We ran DFT-LDA on quartz (SiO2) [P3_221, no. 154] and found that its total energy with respect to the C2221 structure is -12.12 meV per atom.